| Formula | Space group | System | Method | Remark | Result | measured |
|---|---|---|---|---|---|---|
| SiSn | #186 | - | GFN1-xTB (tight binding) | - | E − E(P-3m1) 145.6 meV/atom | - |
| ScAlN2 | #164 | +0.75% (0001) biaxial strain | PBEsol | - | perpendicular strain ε_⊥ along the (0001) normal -0.254 % | - |
| Ga2AlSb3 | Imm2 | - | PBE0 | - | calculated band gap E_g 1.60 eV | - |
| FeTe2 (iron ditelluride) | #164 | - | rev-vdW-DF2 | not the ground state | mass per unit volume 7.550 g/cm3; average nearest-neighbor distance 2.571 Å; cell parameter a 3.710 Å; unit-cell parameter c 5.738 Å; ⟨d⟩ from the Fe site to its 6 NNs 2.571 Å | FeTe2 (frohbergite, Pnnm): density = 8.092 g/cm³ (298 K, X-ray cell volume) |